compound & system & theory & mean bond length from Ni to F [Å] & mean bond length from Ni to hydroxide [Å] & mean bond length from Ni to water [Å] & number of hydrogen bonds donated to the outer waters & number of hydrogen bonds accepted from the outer waters \\
\hline
[NiF(OH)(H$_{2}$O)$_{4}$] species in an aqueous medium & octahedral, triplet & B3LYP-D4/C-PCM with 12 explicit outer waters & 2.058 & 2.045 & 2.123 & 8 & 5 \\